{"compound": "clean TiN(100) vs. amorphous Si₃N₄ (4.3 NH₂/nm², 4.3 NH/nm²)", "system": "initial uptake of RuO4 after the inhibitor acetylacetone (enol) (100 Pa; a layer with a one-molecule gap in each cell wherever it stays), precursor at 10 Pa", "method": "transition-state theory on optB88-vdW//r²SCAN+rVV10 (no better than guessing on published processes)", "remark": "r2SCAN+rVV10 missed its lab check on sticking probabilities; first steps on ideal surfaces, not a film's selectivity; one patch of a glass that a learned potential made; the limits are for a further step that takes 1 s or no time; the slab has a lower form; this approach missed its lab check on selectivity; uptake on TiN(100) is rough", "lower limit of log10 of the uptake rate on TiN(100) over that on Si3N4 (250 °C)": 1.1, "lower limit of log10 of the uptake rate on TiN(100) over that on Si3N4 (350 °C)": 1.5, "upper limit of log10 of the uptake rate on TiN(100) over that on Si3N4 (250 °C)": 2.4, "upper limit of log10 of the uptake rate on TiN(100) over that on Si3N4 (350 °C)": 4.7}